| Formula | Space group | System | measured | Theory | Result |
|---|---|---|---|---|---|
| Li2Ir6B | Fm-3m | - | - | r2SCAN | calculated VBM–CBM gap 0.0 eV |
| NaBe4P3 | P-3m1 | - | - | HSE06 | calculated VBM–CBM gap 1.1 eV |
| Sc2Rh6B | Fm-3m | - | - | PBE | volume per atom 14 Å³ per atom |
| Na3LaBi2 | P-3m1 | - | - | HSE06 | calculated direct band gap 1.05 eV |
| Lu2PdSe4 | P21/c | without spin polarization | - | r2SCAN+rVV10 | ΔEf -1.5 eV atom⁻¹ |
| NaSbTeSe | P212121 | gap: HSE06, wavelength: 589, thickness: 500 | - | an independent-particle absorption spectrum with spin-orbit coupling (r2SCAN, with HSE06's shift) | calculated energy of the absorption threshold above the fundamental gap, including spin–orbit interaction 0.01 eV; refractive index at 589 nm including spin-orbit coupling 3.61; double refraction at a wavelength of 589 nm with spin-orbit effects included 3.677 |
| PbFCl-type CaIF | - | - | - | HSE06 | calculated direct band gap 5.31 eV |
| grattarolaite (Fe3O3(PO4)) | - | - | density 4.06 g/cm³ (single crystal, 298 K, X-ray diffraction) | r2SCAN+U | mass density 4.03 g cm⁻³; ΔE vs. competing phases 6 meV per atom |
| PbFCl-type BaIF | - | - | - | HSE06 | calculated direct band gap 4.99 eV |
| CsCuAl2S4 | Pma2 | - | - | HSE06 | calculated VBM–CBM gap 3.5 eV |
| Fe5F14 | P-1 | - | - | r2SCAN+U | mass density 3.79 g cm⁻³; ΔE vs. competing phases 34 meV per atom |
| Sr2CoZr2O7 | P1 | - | - | the learned potential PET-OMATPES, at its own relaxed structure and not DFT's | MLIP-relaxed volume 14.53 Å³ per atom; formation energy ΔEf with structures relaxed and evaluated by a machine-learned interatomic potential -3.027 eV atom⁻¹; ML-potential decomposition energy (negative if stable, all structures relaxed with the same potential) 159 meV per atom |